LaSc$_3$Co$_4$Ge$_2$Si$_2$ (I4mm), (001) plane strained biaxially by -3%, remaining dimensions unchanged
functional: r2SCAN
mean nearest-neighbour distance: 2.440 Å
d$_{min}$(Si–first shell): 2.254 Å
longest Si bond length in the first coordination shell: 2.284 Å

BiSb$_3$P$_4$Se$_4$ (P1), using the BiSb$_3$P$_4$S$_4$ cell parameters
functional: rVV10
mean nearest-neighbour distance: 2.393 Å
average distance from the Se site to the atoms in its nearest-neighbour shell: 2.312 Å

PtCuAl (Imma), using the RuCuAl cell parameters
functional: PBEsol
mean nearest-neighbour distance: 2.469 Å
avg. NN distance at the Pt site (16 neighbors): 2.823 Å

RuCoCuAl (P4mm), shear strain of +4.5% between the [001] and [110] directions
functional: PBEsol
mean nearest-neighbour distance: 2.422 Å
d$_{min}$(Al–first shell): 2.412 Å
longest Al bond length in the first coordination shell: 3.005 Å

BaTa$_2$As$_2$O$_{11}$ (R$\bar{3}$m), shear strain of +3% between the [1$\bar{1}$00] and [11$\bar{2}$0] directions
functional: r2SCAN
mean nearest-neighbour distance: 1.825 Å
d$_{min}$(As–first shell): 1.661 Å
longest As bond length in the first coordination shell: 1.701 Å

Na3NO3Se (R3c), on the lattice of Ag3NO3Se
functional: PBEsol
mean nearest-neighbour distance: 1.937 Å
avg. NN distance at the Na site (2 neighbors): 2.344 Å

SrMgZnF6 (P312), +1% biaxial strain in the (0001) plane, other dimensions held
functional: HSE06
mean nearest-neighbour distance: 2.060 Å
d$_{min}$(Mg–first shell): 2.001 Å
longest Mg bond length in the first coordination shell: 2.001 Å

Mo$_3$C$_2$ (Cmcm), using the Fe$_3$C$_2$ cell parameters
functional: PBEsol
mean nearest-neighbour distance: 1.924 Å
avg. NN distance at the Mo site (4 neighbors): 1.977 Å

Ba$_2$CoPO$_6$ (Fm$\bar{3}$m), using the Sr$_2$CoPO$_6$ cell parameters
functional: PBEsol
mean nearest-neighbour distance: 1.937 Å
avg. NN distance at the Ba site (12 neighbors): 2.648 Å

Hf$_3$Ti$_3$S$_2$Se$_{10}$ (Cm), using the Hf$_3$Zr$_3$S$_2$Se$_{10}$ cell parameters
functional: r2SCAN+D3(BJ)
mean nearest-neighbour distance: 2.553 Å
avg. NN distance at the Ti site (6 neighbors): 2.581 Å

Ca$_2$NiN$_2$ (C2/m), uniaxial strain ∥ [010]: +1%, transverse dimensions constant
functional: r2SCAN
mean nearest-neighbour distance: 2.043 Å
d$_{min}$(Ni–first shell): 1.820 Å
longest Ni bond length in the first coordination shell: 1.900 Å

Cu$_3$I$_2$ClBr$_6$ (C2/m), using the Ag$_3$I$_2$ClBr$_6$ cell parameters
functional: r2SCAN
mean nearest-neighbour distance: 2.614 Å
avg. NN distance at the Cu site (6 neighbors): 2.807 Å

ordered Sn$_{0.5}$Ge$_{0.5}$Se$_2$ (C2/m)
functional: r2SCAN+rVV10
remark: doubtful: two programs disagree under rev-vdW-DF2
mean nearest-neighbour distance: 2.600 Å
cell parameter a: 12.79 Å

ordered Sn$_{0.5}$Ge$_{0.5}$Se$_{0.125}$S$_{0.125}$Te$_{0.75}$ (Pm), (001) plane strained biaxially by +2%, remaining dimensions unchanged
functional: HSE06
mean nearest-neighbour distance: 2.872 Å
d$_{min}$(Sn–first shell): 2.711 Å
longest Sn bond length in the first coordination shell: 3.477 Å

Pt5Cu7 (Cmmm), on the lattice of Ni5Cu7
functional: PBEsol
mean nearest-neighbour distance: 2.395 Å
avg. NN distance at the Pt site (12 neighbors): 2.514 Å

BaNi$_4$InO$_7$ (F$\bar{4}$3m), ↑↑↓↓
functional: PBEsol
mean nearest-neighbour distance: 1.993 Å

SrPd5Ge2 (Immm), +3.6% biaxial strain in the (001) plane, other dimensions held
functional: r2SCAN
mean nearest-neighbour distance: 2.587 Å
d$_{min}$(Sr–first shell): 3.304 Å
longest Sr bond length in the first coordination shell: 4.124 Å

NiAs-type PtSn (P6$_3$/mmc), (11$\bar{2}$0) plane strained biaxially by +2.25%, remaining dimensions unchanged
functional: r2SCAN
mean nearest-neighbour distance: 2.793 Å
d$_{min}$(Sn–first shell): 2.793 Å
longest Sn bond length in the first coordination shell: 2.798 Å

SrSe2 (C2/c), on the lattice of CaSe2
functional: PBEsol
mean nearest-neighbour distance: 2.627 Å
avg. NN distance at the Sr site (8 neighbors): 3.022 Å

LaAlS$_3$ (R$\bar{3}$c), uniaxial strain ∥ [1$\bar{1}$00]: +3%, transverse dimensions constant
functional: HSE06
mean nearest-neighbour distance: 2.490 Å
d$_{min}$(S–first shell): 2.382 Å
longest S bond length in the first coordination shell: 2.457 Å

Ru2Ir3Ag3 (Pmm2), on the lattice of Ru2Co3Ag3
functional: PBEsol
mean nearest-neighbour distance: 2.650 Å
avg. NN distance at the Ir site (12 neighbors): 2.688 Å

SnCd$_4$S$_2$Te$_3$ (I4mm), using the SnGe$_4$S$_2$Te$_3$ cell parameters
functional: r2SCAN
mean nearest-neighbour distance: 2.771 Å
average distance from the Cd site to the atoms in its nearest-neighbour shell: 2.990 Å

FeIr$_2$Co (Pmmn), (001) plane strained biaxially by +2%, remaining dimensions unchanged
functional: PBEsol
mean nearest-neighbour distance: 2.558 Å
d$_{min}$(Fe–first shell): 2.558 Å
longest Fe bond length in the first coordination shell: 2.708 Å

Sc$_2$In$_2$Al$_3$N$_7$ (Cm), uniaxial strain ∥ [010]: -2.4%, transverse dimensions constant
functional: r2SCAN
mean nearest-neighbour distance: 2.067 Å
d$_{min}$(Sc–first shell): 2.145 Å
longest Sc bond length in the first coordination shell: 2.321 Å

Ba$_3$SiO (Pm$\bar{3}$m), using the Sr$_3$SiO cell parameters
functional: r2SCAN
mean nearest-neighbour distance: 2.730 Å
avg. NN distance at the Ba site (2 neighbors): 2.521 Å

Hg$_3$Be$_2$Se$_4$Te (Imm2), using the Cd$_3$Be$_2$Se$_4$Te cell parameters
functional: HSE06
mean nearest-neighbour distance: 2.406 Å
avg. NN distance at the Hg site (4 neighbors): 2.697 Å

akimotoite (MgSiO3) (R-3), -4.5% uniaxial strain along [1-100], other dimensions held
functional: HSE06
mean nearest-neighbour distance: 1.777 Å
d$_{min}$(Mg–first shell): 1.939 Å
longest Mg bond length in the first coordination shell: 2.157 Å

Y$_5$S$_6$ (C2/m), shear strain of +2.25% between the [010] and [001] directions
functional: r2SCAN
mean nearest-neighbour distance: 2.730 Å
d$_{min}$(Y–first shell): 2.719 Å
longest Y bond length in the first coordination shell: 2.785 Å

AgScSeS (R3m), using the AgInSeS cell parameters
functional: HSE06
mean nearest-neighbour distance: 2.703 Å
avg. NN distance at the Sc site (6 neighbors): 2.673 Å

MnNi$_3$Co (I4mm)
functional: r2SCAN
mean nearest-neighbour distance: 2.431 Å
cell parameter a: 2.931 Å
unit-cell parameter c: 13.27 Å
avg. NN distance at the Ni site (8 neighbors): 2.461 Å

boron antimonide (BSb) (P4$_2$/mnm), shear strain of +3.6% between the [110] and [001] directions
functional: HSE06
mean nearest-neighbour distance: 2.237 Å
d$_{min}$(Sb–first shell): 2.228 Å
longest Sb bond length in the first coordination shell: 2.293 Å

RhCu4Al5 (C2/m), +4.5% biaxial strain in the (010) plane, other dimensions held
functional: r2SCAN
mean nearest-neighbour distance: 2.539 Å
d$_{min}$(Cu–first shell): 2.505 Å
longest Cu bond length in the first coordination shell: 2.987 Å